| compound | space group | functional | remark | result | expt. |
|---|---|---|---|---|---|
| Pt7Ta6 | R-3m | PBEsol | without LO-TO splitting | highest-frequency Γ mode without LO–TO splitting 282 cm⁻¹ | - |
| BaAg2SnSe4 | P-42c | MS1 | doubtful: it includes the strain energy of another functional's geometry | ΔE vs. I-42m order 131.6 meV per atom | - |
| MnCr2GeSe6 | R3 | MACE-MPA-0 (machine-learned potential) | - | volume 21.1 Å^3/atom | - |
| InCrF6 | R-3 | LDA+U | - | magnetic moment 0.38 μB/atom | - |
| 3C-carborundum | - | RS-DDH | - | calculated E_gap 2.36 eV | band gap = 2.36 eV (3C, 300 K) |
| CaMgSTe | Amm2 | r²SCAN | - | harmonic mean of the directional hole effective masses 0.389 m_0 | - |
| AuRuTa4 | P4/mmm | PET-OMat-S (machine-learned potential) | doubtful: it relaxed to a cell whose proportions differ from the given one's by over 8% | polycrystalline shear modulus in the Voigt-Reuss-Hill approximation 25.58 GPa; E_Hill 73.55 GPa; elastic tensor component C11 261.4 GPa; elastic tensor component C12 128.9 GPa; elastic tensor component C13 205.5 GPa; elastic tensor component C33 232.6 GPa | - |
| BeHg3Se2Te2 | Cmm2 | r²SCAN | - | volume 28.9 Å^3/atom | - |